Simulation summary

Q: What does harmonic transition-state theory on r2SCAN+rVV10//rev-vdW-DF2 give for the reaction AlHBr* → AlBr* + H* on Mo(110) (remark: the same calculation in rev-vdW-DF2 missed its lab check on barriers; a bond is so stretched that an adsorbate may be little more than its pieces)?
A: The log10 k$_f$(200 °C) in s⁻¹ is 11.8, the log10 k$_f$(300 °C) in s⁻¹ is 12.1 and the log10 k$_f$(400 °C) in s⁻¹ is 12.3.

Task: estimate the r2SCAN+rVV10 result for the reaction Cu* + 2 Hhfac(g) → Cu(hfac)2(g) + H2(g) at the added Cu atom (originally bonded to 3 Cu) on Cu(111) + adatom (A = 1.37 nm² per surface cell) (remark: not checked against measurements).
Answer: total reaction energy per atom removed -0.17 eV

Task: estimate the RPBE//rev-vdW-DF2 result for the elementary step Ti(HI)(NH)I$_2$* → Ti(NH)I$_2$* + HI* on TiN(100) with mixed N/Ti termination (remark: the top lies below the separated reactants or products).
Answer: activation energy (E$_a$) relative to the adsorbed reactant state -0.06 eV

Task: estimate the r2SCAN-D4/SMD//B3LYP-D4 result for the aqueous cleavage of the Ga-O bond of Ga(OH)F(H2O)-OGa(OH)2(H2O) (a cluster model of Ga2O3) by H3PO4 (3 further explicit waters, etchant at 1 mol/L, an alternative to the lowest path found, a path on which the metal first binds the new group) (remark: this method missed its lab check; the metal has fewer neighbors than in many solids, so may react far more easily than its film; the metal may hold too few waters; ωB97M-V's barriers on metals are below measured ones; forms with a further bridge, which can be much lower, were left out).
Answer: ΔG‡ at 25 °C (maximum rise in G from the reactants or any prior minimum) 46.4 kJ mol⁻¹

Task: estimate the ωB97M-V//PBE0-D3(BJ) result for the gas-phase reaction SiH3Cl + HF → SiH3F + HCl (remark: not checked against measurements; the barrier from the reactants' complex may be much higher).
Answer: one-step barrier height in enthalpy at 298 K with respect to the free reactants 101.8 kJ mol⁻¹, ΔG‡ (298 K, 1 bar), one step, relative to separated reactants 139 kJ mol⁻¹, ΔG‡ (500 K, 1 bar), one step, relative to separated reactants 164 kJ mol⁻¹ and ΔG‡ (700 K, 1 bar), one step, relative to separated reactants 190 kJ mol⁻¹

Q: What does optB88-vdW//rev-vdW-DF2 give for TaF(ads) + H(ads) → Ta(ads) + HF(ads) on Si-terminated TaSi$_2$(10-12) (remark: this method puts whole depositions too far uphill)?
A: The reaction energy for separately adsorbed reactants and products is 2.69 eV.

Q: What does LDA give for Ca-Hf co-doped wurtzite GaN with 16.7% Ca and 16.7% Hf on the cation sites ((0001) film, equibiaxial strain -2%, one SQS realization, cell contents Ga$_{32}$Ca$_8$Hf$_8$N$_{48}$) (remark: not checked against measurements)?
A: The a lattice parameter is 3.251 Å and the c-axis lattice constant is 5.345 Å.

Q: What does ωB97M-V/SMD//B3LYP-D4 give for Ge–Sn bond cleavage in GeH$_2$(OH)-SnH$_3$ (a cluster model of GeSn) by OH⁻ in aqueous solution (3 more waters included explicitly, 1 mol dm⁻³ etchant, proceeds directly with no adduct) (remark: this method missed its lab check)?
A: The reactant-complex free energy at 25 °C, referenced to the free reactants is 16.8 kJ mol⁻¹, the first-step Gibbs energy barrier relative to the infinitely separated reactants (Ge–O bond making, Ge–Sn bond breaking and H transfer, 25 °C) is 77.1 kJ mol⁻¹, the G(intermediate) − G(separated reactants) at 25 °C (bond broken, new group on the center) is 22.3 kJ mol⁻¹, the G$_{rel}$ of the 2nd TS (H transfer, 25 °C, reference: reactants at infinite separation) is 76.0 kJ mol⁻¹ and the product-complex free energy at 25 °C, referenced to the free reactants is 17.0 kJ mol⁻¹.

Task: estimate the CCSD(T)//ωB97X-D3(BJ) result for the reaction AsH$_2$(CF$_3$)(g) + e⁻ → AsH(CF$_3$)⁺(g, rearranged) + H⁻(g) + e⁻ (remark: not checked against measurements).
Answer: thermochemical threshold at 0 K 11.22 eV

Task: estimate the B3LYP-D4/C-PCM result for the aqueous cleavage of the Si-Si bond of SiH(OH)-SiH2 in the ring SiH(OH)(SiH2)3 (a cluster model of amorphous silicon) by OH⁻ (with 3 extra explicit water molecules and 1 M etchant, via an associative route) (remark: this method missed its lab check).
Answer: rise in G at 25 °C evaluated between the same two points as the ωB97M-V barrier 63.0 kJ mol⁻¹

Q: What does CCSD(T)//PBE0-D3(BJ) give for the gas-phase reaction LaCl3(thf) → LaCl3 + THF (thf: tetrahydrofuran) (remark: not checked against measurements)?
A: The DH_298 (bond dissociation enthalpy) is 132.5 kJ mol⁻¹.

Task: estimate the RPBE + transition-state theory with r2SCAN vibrations result for Al_W-V_W pair in hexagonal Al$_5$W in P6$_3$22 (remark: the same calculation in r2SCAN missed its lab check on diffusion in compounds; its lowest form is Al vacancy plus 2 × Al on W's site).
Answer: base-10 logarithm of the c-axis defect diffusivity in cm²/s at 300 °C -37.4